CrAlZnS₄ (space group P3m1)
functional: DFT (r2SCAN)
calculated density: 3.32 g/cm³
formation energy ΔEcp relative to the most competing phases: 120 meV per atom
cohesive energy of the solid: 3.93 eV atom⁻¹